| formula | space group | method | remark | formation energy referenced to the Amm2 phases of Si₄CGe₃ and Sn₄CGe₃ [meV/atom] |
|---|---|---|---|---|
| Sn2Si2CGe3 | Amm2 | HSE06 | doubtful: the cell and its end members may not have kept one structure | -3.685 |
| Sn₃SiCGe₃ | Amm2 | GGA-PBEsol | doubtful: the cell and its end members may not have kept one structure | 31.25 |